1. Co3NiSi4 (R3), (11-20) surface, no spin: DFT-r2SCAN surface energy 1.84 J/m²
2. Se5Ti (101) (P21/m, No. 11): r2SCAN+D4 surface energy 0.19 J/m²
3. NbW3 (11-20) (R-3m, No. 166): DFT-r2SCAN surface energy 3.24 J/m²
4. cadmium tellurite (100) (Pbca, No. 61): r2SCAN+rVV10 surface energy 0.53 J/m²
5. BaLi3Mg2Sb4Y (11-20) (P3m1, No. 156): DFT-r2SCAN surface energy 0.64 J/m²
6. AlGaLi2Si2 (201) (P-4m2, No. 115): DFT-r2SCAN (remark: may be polar) surface energy 0.90 J/m²
7. In2Pb2S5 (201) (C2/m, No. 12): DFT-r2SCAN surface energy 0.23 J/m²
8. B2Li2Na2O5 (111) (Cmcm, No. 63): DFT-r2SCAN (remark: may be polar) surface energy 0.73 J/m²